{"formula": "Al₄NP₂Sb", "sg": "Pm, #6", "xc": "PET-MAD-S 1.6 (machine-learned potential)", "bulk modulus [GPa]": 81}
{"formula": "GaPt₂Cr", "sg": "P4/mmm, #123", "xc": "GGA-PBEsol", "bulk modulus [GPa]": 204}
{"formula": "Ti3TaTl2C2", "sg": "P3m1", "xc": "r²SCAN", "bulk modulus [GPa]": 141}
{"formula": "SnGeO₄", "sg": "I-4m2, #119", "xc": "r²SCAN", "bulk modulus [GPa]": 179}
{"formula": "Mo₇Nb", "sg": "P4/mmm, #123", "xc": "MACE-MPA-0 (machine-learned potential)", "bulk modulus [GPa]": 304}
{"formula": "CdGa2S2Se2", "sg": "P1", "case": "on the lattice of MnGa2S2Se2", "xc": "LC-ωPBE", "bulk modulus [GPa]": 51}
{"formula": "Al₇PAs₂Sb₄", "sg": "R3m, #160", "xc": "PET-OMAD-S (machine-learned potential)", "bulk modulus [GPa]": 58}
{"formula": "In₂Mg₃O₆", "sg": "R3m, #160", "xc": "SevenNet-l3i5 (machine-learned potential)", "bulk modulus [GPa]": 115}
{"formula": "Sn₃Ge₃Si₂", "sg": "R3m, #160", "xc": "PET-OMat-S (machine-learned potential)", "bulk modulus [GPa]": 50}
{"formula": "Ba5Sr3Ca2Zn2", "sg": "I4mm", "case": "I4mm order with 53% unlike pairs", "xc": "GGA-PBEsol", "bulk modulus [GPa]": 14}
{"formula": "Bi₂Tl₂Ca", "sg": "P6₃/mmc, #194", "xc": "r²SCAN", "bulk modulus [GPa]": 29}
{"formula": "V5OsSi2", "sg": "P-4m2", "xc": "PET-OMat-S (machine-learned potential)", "bulk modulus [GPa]": 213}